DFT results

- Ge3Si in R-3, point defect As_{Si}, 1/16 substitution: hybrid DFT (HSE06) DOS near E_F (about ±0.4 eV) 0.150 states/eV per atom
- Pd7W in I4/mmm: DFT (r2SCAN) DOS near E_F (about ±0.4 eV) 0.760 states/eV per atom
- ZnMgSr2 in R3m, point defect Cu_{Mg}, 1/7 substitution: DFT (PBEsol) DOS near E_F (about ±0.4 eV) 0.935 states/eV per atom
- Sn2RhHf6 in P-62m, point defect Hf_{Sn}[0], supercell of 27 atoms: MS0 DOS near E_F (about ±0.4 eV) 0.833 states/eV per atom
- Ti3HfSi4 in Pmc21, point defect V_{Si}[0] (next to 2 Hf, 2 Si and 5 Ti), supercell of 32 atoms: r2SCAN+SOC DOS near E_F (about ±0.4 eV) 0.500 states/eV per atom
- V3B2 in P4/mbm, point defect Ni_{V} (12-fold site), 16.7% Ni doping: DFT-LDA DOS near E_F (about ±0.4 eV) 0.618 states/eV per atom
- AlIn2Te4 in I-42m, point defect Bi_{In}, 1/8 substitution: DFT (PBEsol) DOS near E_F (about ±0.4 eV) 0.240 states/eV per atom
- SnGaZr4N2 in P-6m2, point defect V_{N}[0], supercell of 32 atoms: optB88-vdW DOS near E_F (about ±0.4 eV) 0.513 states/eV per atom
- PdMgSrBa in R3m, point defect Pd_{Sr}[0], supercell of 28 atoms: hybrid DFT (HSE06) DOS near E_F (about ±0.4 eV) 0.588 states/eV per atom
- Sn2CoTa6 in P31m, point defect Ta_{Sn}[0], supercell of 27 atoms: SG4 DOS near E_F (about ±0.4 eV) 0.734 states/eV per atom
- La3SnO2 in I4/mmm, neutral La vacancy (4-fold site), 30-atom cell: hybrid DFT (HSE06) DOS near E_F (about ±0.4 eV) 0.164 states/eV per atom
- Co5RuTa2 in Cmmm, point defect Zr_{Ta}, 1/8 substitution: DFT (PBEsol) DOS near E_F (about ±0.4 eV) 1.139 states/eV per atom
- Zr3S in Cmcm: DFT-LDA DOS near E_F (about ±0.4 eV) 0.753 states/eV per atom
- InZnCaBa in F-43m, point defect Na_{Ca}, 1/8 substitution: rev-vdW-DF2 (remark: doubtful) DOS near E_F (about ±0.4 eV) 0.753 states/eV per atom
- SrPt3Ga4 in P4/mmm, Ni substituting for Pt (5-fold site), 8.33% Ni: DFT (r2SCAN) DOS near E_F (about ±0.4 eV) 0.399 states/eV per atom
- Pd2CaSiP in I4mm: DFT (PBEsol) DOS near E_F (about ±0.4 eV) 0.441 states/eV per atom
- Sn2In7 in P-31m, point defect Sb_{Sn}, 1/6 substitution: hybrid DFT (HSE06) DOS near E_F (about ±0.4 eV) 0.438 states/eV per atom
- Pd2YMg in P4/mmm, point defect Sn_{Mg}, 1/8 substitution: mBEEF DOS near E_F (about ±0.4 eV) 0.404 states/eV per atom
- CuScCa2O6 in Fm-3m: WC DOS near E_F (about ±0.4 eV) 0.441 states/eV per atom
- Ta2GaC MAX phase in P63/mmc, Hg substituting for Ga, 1 in 8: DFT (r2SCAN) DOS near E_F (about ±0.4 eV) 0.349 states/eV per atom
- TaMn4Ga in F-43m: DFT (PBEsol) DOS near E_F (about ±0.4 eV) 1.151 states/eV per atom, electron spin polarization in an energy window around E_F 26.98 %, highest spin magnetic moment among all atomic sites 0.669 μ_B
- SrRuGe3 in I4mm, Cu substituting for Ru, 1 in 5: DFT (PBEsol) DOS near E_F (about ±0.4 eV) 0.456 states/eV per atom
- ThSi2-type YSi2, point defect Ta_{Y}, 1/10 substitution: HSE12s DOS near E_F (about ±0.4 eV) 0.360 states/eV per atom
- In8AuLa2 in P4/mmm: optB88-vdW DOS near E_F (about ±0.4 eV) 0.440 states/eV per atom